Formula; Symmetry; Method; Result
tetragonal ordered ZnTe0.5Se0.5; P-4m2; r2SCAN; volume 25.6 Å³ per atom
cubic SnV2O7; Pa-3; HSE06; "calculated least direct gap 4.41 eV; density 3.29 g/cm³; energy above competing phases -36 meV/atom"